Calculated properties

An O atom (bonded to 2 Ga and 1 Zn; 3.47 Å from the defect) at an O vacancy (charge +2; the missing O was bonded to 2 Ga and 1 Zn; nearest metals Zn at 1.8 Å, Ga at 2.1 Å, Ga at 2.6 Å, Zn at 3.0 Å and Ga at 3.3 Å) in amorphous GaZnO_x (Ga/Zn = 2/1) was studied in r²SCAN (remark: such values missed their lab check; a learned potential made the glass), where its C_Q(¹⁷O) equals 4.25 MHz and its electric field gradient asymmetry parameter equals 0.54.

An O atom (bonded to 3 Ga at 1.89 Å) in amorphous In-Ga-Zn oxide (In:Ga:Zn = 1:4:1) (defect-free, quenched sample 6) was studied in HSE06 on r2SCAN geometries (remark: such values missed their lab check; a learned potential made the glass), where its C_Q(¹⁷O) equals 6.45 MHz.

An O atom (bonded to 2 In and 2 Ga; 2.44 Å from the defect) at interstitial H (charge -1; as H on metal; nearest metals Ga at 1.7 Å, Zn at 1.7 Å, Ga at 2.4 Å, In at 2.9 Å and In at 2.9 Å) in amorphous oxide with a metal composition of In:Ga:Zn = 3:2:1 was studied in r²SCAN (remark: such values missed their lab check; a learned potential made the glass; usually not the lowest form at this charge; the sign means little, as η is near 1), where its C_Q(¹⁷O) equals 2.02 MHz and its electric field gradient asymmetry parameter equals 0.95.

An O atom (bonded to 2 Ga and 1 Zn at 1.82 to 2.08 Å) in amorphous GaZnO_x (Ga/Zn = 5/1) (sample 7, generated by quenching, no defect introduced) was studied in r²SCAN (remark: such values missed their lab check; a learned potential made the glass), where its C_Q(¹⁷O) equals 5.94 MHz and its electric field gradient asymmetry parameter equals 0.30.

Within r²SCAN, an O atom (bonded to 2 Ga and 1 Zn at 1.83 to 1.97 Å) in amorphous GaZnO_x (Ga/Zn = 1/1) (sample 4, generated by quenching, no defect introduced) (remark: such values missed their lab check; a learned potential made the glass) is found to have a C_Q(¹⁷O) of 4.70 MHz and an electric field gradient asymmetry parameter of 0.71.

Within r²SCAN, an O atom (bonded to 2 Ga and 2 Zn; 2.74 Å from the defect) at an O vacancy holding one H (charge +1; as H on metal; the missing O was bonded to 2 Ga and 1 Zn; nearest metals Ga at 1.6 Å, Zn at 2.6 Å, Ga at 2.7 Å, Ga at 2.9 Å and Ga at 3.1 Å) in amorphous oxide with a metal composition of In:Ga:Zn = 1:2:1 (remark: such values missed their lab check; a learned potential made the glass) is found to have a C_Q(¹⁷O) of 1.60 MHz and an electric field gradient asymmetry parameter of 0.81.

An O atom (bonded to 2 In and 2 Zn; 2.94 Å from the defect) at an O vacancy holding one H (charge +1; as H on metal; the missing O was bonded to 2 In and 2 Zn; nearest metals In at 1.8 Å, In at 2.1 Å, Zn at 2.4 Å, Zn at 2.7 Å and Zn at 2.9 Å) in amorphous oxide with a metal composition of In:Ga:Zn = 5:1:6 was studied in LAK on r2SCAN geometries (remark: such values missed their lab check; a learned potential made the glass; includes a lasting rearrangement of the glass), where its C_Q(¹⁷O) equals -1.76 MHz.

An O atom (bonded to 4 In at 2.16 to 2.40 Å) in amorphous In-Zn oxide (In:Zn = 5:1) (defect-free, quenched sample 5) was studied in HSE06 on r2SCAN geometries (remark: such values missed their lab check; a learned potential made the glass), where its C_Q(¹⁷O) equals 2.95 MHz.

An O atom (bonded to 1 In, 1 Ga and 1 Zn; to 2 In, 1 Ga and 1 Zn without the defect; 3.77 Å from the defect) at interstitial H (charge -1; as a hydroxyl; nearest metals In at 2.4 Å, In at 2.7 Å, In at 2.7 Å, In at 3.0 Å and Ga at 3.2 Å) in amorphous oxide with a metal composition of In:Ga:Zn = 3:1:1 was studied in HSE06 on r2SCAN geometries (remark: such values missed their lab check; a learned potential made the glass; the structure isn't a minimum in HSE06; it may ionize in a larger cell; metals trap two of the electrons, and in HSE06 such forms are almost never as stable as charge +1; the sign means little, as η is near 1), where its C_Q(¹⁷O) equals -4.56 MHz.

Within LAK on r2SCAN geometries, an O atom (bonded to 3 Ga; 3.76 Å from the defect) at interstitial H (charge +1; as a hydroxyl; nearest metals Ga at 2.4 Å, Zn at 2.6 Å, Ga at 2.7 Å, Ga at 2.9 Å and Zn at 3.0 Å) in amorphous oxide with a metal composition of In:Ga:Zn = 1:3:2 (remark: such values missed their lab check; a learned potential made the glass) is found to have a C_Q(¹⁷O) of 4.31 MHz.

Within HSE06 on r2SCAN geometries, an O atom (bonded to 3 In and 1 Zn at 2.10 to 2.34 Å) in amorphous InZnO_x (In/Zn = 1/1) (sample 7, generated by quenching, no defect introduced) (remark: such values missed their lab check; a learned potential made the glass) is found to have a C_Q(¹⁷O) of -3.50 MHz.

Within LAK on r2SCAN geometries, an O atom (bonded to 3 In and 1 Ga; 3.87 Å from the defect) at interstitial H (charge -1; as H on metal; nearest metals In at 1.8 Å, In at 2.0 Å, Zn at 2.4 Å, Zn at 2.7 Å and In at 3.2 Å) in amorphous oxide with a metal composition of In:Ga:Zn = 2:1:2 (remark: such values missed their lab check; a learned potential made the glass; usually not the lowest form at this charge) is found to have a C_Q(¹⁷O) of 2.39 MHz.

Within LAK on r2SCAN geometries, an O atom (bonded to 2 In and 2 Zn; 2.81 Å from the defect) at two interstitial H from a split H2 (charge 0; as one H on metal and a hydroxyl; the metals nearest to either H are Zn at 1.7 Å, In at 2.1 Å, In at 2.6 Å, In at 2.8 Å and In at 2.9 Å) in amorphous In-Zn oxide (In:Zn = 2:1) (remark: such values missed their lab check; a learned potential made the glass) is found to have a C_Q(¹⁷O) of 2.57 MHz.

An O atom (bonded to 2 In and 1 Ga; 3.48 Å from the defect) at an O vacancy (charge +2; the missing O was bonded to 3 Ga; nearest metals Ga at 2.2 Å, Ga at 2.2 Å, Ga at 2.8 Å, Ga at 2.9 Å and Ga at 3.5 Å) in amorphous InGaO_x (In/Ga = 1/1) was studied in HSE06 on r2SCAN geometries (remark: such values missed their lab check; a learned potential made the glass), where its C_Q(¹⁷O) equals 5.40 MHz.

Within r²SCAN, an O atom (bonded to 2 In and 1 Ga; 3.02 Å from the defect) at an O vacancy (charge 0; the missing O was bonded to 2 In and 2 Ga; nearest metals In at 1.7 Å, Ga at 1.7 Å, In at 2.1 Å, Ga at 2.9 Å and Ga at 3.6 Å) in amorphous In-Ga oxide (In:Ga = 2:1) (remark: such values missed their lab check; a learned potential made the glass; includes a lasting rearrangement of the glass) is found to have a C_Q(¹⁷O) of -3.84 MHz and an electric field gradient asymmetry parameter of 0.60.

An O atom (bonded to 3 Ga; 3.11 Å from the defect) at an O vacancy holding one H (charge +1; as H on metal; the missing O was bonded to 3 Ga; nearest metals Ga at 1.6 Å, Ga at 2.8 Å, Ga at 3.0 Å, Ga at 3.1 Å and Ga at 3.3 Å) in Ga<sub>2</sub>O<sub>3</sub> in the amorphous phase was studied in LAK on r2SCAN geometries (remark: such values missed their lab check; a learned potential made the glass), where its C_Q(¹⁷O) equals 5.80 MHz.

Within HSE06 on r2SCAN geometries, an O atom (bonded to 3 Ga at 1.84 to 2.25 Å) in amorphous InGaO_x (In/Ga = 1/5) (sample 6, generated by quenching, no defect introduced) (remark: such values missed their lab check; a learned potential made the glass) is found to have a C_Q(¹⁷O) of 5.68 MHz.

An O atom (bonded to 2 In and 2 Zn; 3.80 Å from the defect) at interstitial H (charge -1; as a hydroxyl; nearest metals Zn at 2.2 Å, Zn at 2.4 Å, Zn at 2.5 Å, In at 2.7 Å and In at 2.7 Å) in amorphous InZnO_x (In/Zn = 1/2) was studied in r²SCAN (remark: such values missed their lab check; a learned potential made the glass; metals trap two of the electrons, and in HSE06 such forms are almost never as stable as charge +1; includes a lasting rearrangement of the glass), where its C_Q(¹⁷O) equals 1.39 MHz and its electric field gradient asymmetry parameter equals 0.32.

Within r²SCAN, an O atom (bonded to 1 In and 2 Ga at 1.88 to 2.21 Å) in amorphous InGaO_x (In/Ga = 1/2) (sample 6, generated by quenching, no defect introduced) (remark: such values missed their lab check; a learned potential made the glass) is found to have a C_Q(¹⁷O) of 6.24 MHz and an electric field gradient asymmetry parameter of 0.24.

Within HSE06 on r2SCAN geometries, an O atom (bonded to 1 Ga and 2 Zn at 1.82 to 1.96 Å) (the lower in coupling of 2 such) in amorphous GaZnO_x (Ga/Zn = 1/2) (sample 5, generated by quenching, no defect introduced) (remark: such values missed their lab check; a learned potential made the glass) is found to have a C_Q(¹⁷O) of 5.02 MHz.

An O atom (bonded to 1 Ga and 3 Zn at 1.92 to 2.11 Å) in amorphous Ga-Zn oxide (Ga:Zn = 1:5) (defect-free, quenched sample 6) was studied in r²SCAN (remark: such values missed their lab check; a learned potential made the glass), where its C_Q(¹⁷O) equals -2.87 MHz and its electric field gradient asymmetry parameter equals 0.43.

Within LAK on r2SCAN geometries, an O atom (bonded to 1 Ga and 2 Zn; to 1 In, 1 Ga and 2 Zn without the defect; 3.07 Å from the defect) at an O vacancy (charge +2; the missing O was bonded to 2 In and 2 Zn; nearest metals In at 1.8 Å, Zn at 2.0 Å, Zn at 2.3 Å, In at 3.0 Å and Ga at 3.3 Å) in amorphous oxide with a metal composition of In:Ga:Zn = 2:3:1 (remark: such values missed their lab check; a learned potential made the glass) is found to have a C_Q(¹⁷O) of 3.45 MHz.

Within HSE06 on r2SCAN geometries, an O atom (bonded to 3 In at 2.01 to 2.07 Å) in amorphous oxide with a metal composition of In:Ga:Zn = 10:1:1 (sample 7, generated by quenching, no defect introduced) (remark: such values missed their lab check; a learned potential made the glass) is found to have a C_Q(¹⁷O) of 5.82 MHz.

Within r²SCAN, an O atom (bonded to 2 In and 2 Zn; 2.64 Å from the defect) at interstitial H (charge -1; as H on metal; nearest metals Zn at 1.6 Å, Zn at 1.7 Å, In at 2.9 Å, In at 2.9 Å and Zn at 3.0 Å) in amorphous oxide with a metal composition of In:Ga:Zn = 1:1:4 (remark: such values missed their lab check; a learned potential made the glass; usually not the lowest form at this charge) is found to have a C_Q(¹⁷O) of -1.70 MHz and an electric field gradient asymmetry parameter of 0.46.

An O atom (bonded to 2 In and 1 Ga; 3.34 Å from the defect) at interstitial H (charge -1; as H on metal; nearest metals Zn at 1.7 Å, Ga at 1.7 Å, Zn at 2.6 Å, Ga at 3.2 Å and In at 3.3 Å) in amorphous In-Ga-Zn oxide (In:Ga:Zn = 1:1:2) was studied in LAK on r2SCAN geometries (remark: such values missed their lab check; a learned potential made the glass; usually not the lowest form at this charge; includes a lasting rearrangement of the glass), where its C_Q(¹⁷O) equals 4.41 MHz.

Within r²SCAN, an O atom (bonded to 1 In, 1 Ga and 1 Zn; 2.84 Å from the defect) at an O vacancy with one H 2.5 Å away (charge -1; as H on metal; the missing O was bonded to 1 In and 2 Zn; the metals nearest to the vacant site are Zn at 1.2 Å, In at 1.9 Å, Zn at 2.8 Å, Ga at 3.1 Å and Ga at 3.4 Å) in amorphous InGaZnO4 of low density (5.24 g/cm³) (remark: such values missed their lab check; a learned potential made the glass; metals trap two of the electrons, and in HSE06 such forms are almost never as stable as charge +1) is found to have a C_Q(¹⁷O) of 4.92 MHz and an electric field gradient asymmetry parameter of 0.25.

An O atom (bonded to 2 In, 1 Ga and 1 Zn at 1.88 to 2.26 Å) in amorphous oxide with a metal composition of In:Ga:Zn = 2:1:3 (sample 5, generated by quenching, no defect introduced) was studied in r²SCAN (remark: such values missed their lab check; a learned potential made the glass; the sign means little, as η is near 1), where its C_Q(¹⁷O) equals -1.86 MHz and its electric field gradient asymmetry parameter equals 0.98.

Within LAK on r2SCAN geometries, an O atom (bonded to 1 In, 1 Ga and 1 Zn; 3.83 Å from the defect) at an O vacancy holding one H (charge -1; as H on metal; the missing O was bonded to 3 In and 1 Zn; nearest metals In at 2.1 Å, Zn at 2.3 Å, In at 2.4 Å, In at 2.4 Å and In at 3.1 Å) in amorphous In-Ga-Zn oxide (In:Ga:Zn = 1:3:6) (remark: such values missed their lab check; a learned potential made the glass; it may ionize in a larger cell; metals trap two of the electrons, and in HSE06 such forms are almost never as stable as charge +1) is found to have a C_Q(¹⁷O) of 4.41 MHz.

An O atom (bonded to 1 In and 3 Zn; 2.85 Å from the defect) at an O vacancy (charge 0; the missing O was bonded to 4 Zn; nearest metals Zn at 1.7 Å, Zn at 1.8 Å, Zn at 1.9 Å, Zn at 2.1 Å and Zn at 3.2 Å) in amorphous In-Zn oxide (In:Zn = 1:5) was studied in HSE06 on r2SCAN geometries (remark: such values missed their lab check; a learned potential made the glass; it may ionize in a larger cell), where its C_Q(¹⁷O) equals -2.08 MHz.

An O atom (bonded to 2 In and 1 Ga; 3.51 Å from the defect) at an O vacancy with one H 3.7 Å away (charge -1; as H on metal; the missing O was bonded to 2 In and 1 Ga; the metals nearest to the vacant site are In at 2.0 Å, In at 2.0 Å, In at 3.4 Å, In at 3.4 Å and In at 3.5 Å) in amorphous InGaO_x (In/Ga = 3/1) was studied in r²SCAN (remark: such values missed their lab check; a learned potential made the glass; metals trap two of the electrons, and in HSE06 such forms are almost never as stable as charge +1), where its C_Q(¹⁷O) equals 5.04 MHz and its electric field gradient asymmetry parameter equals 0.29.